Calculated properties

- Ni2Np7O16 [No. 141]: r²SCAN+U ρ_calc 10.52 g/cm3, formation energy ΔEcp relative to the most competing phases 96 meV atom⁻¹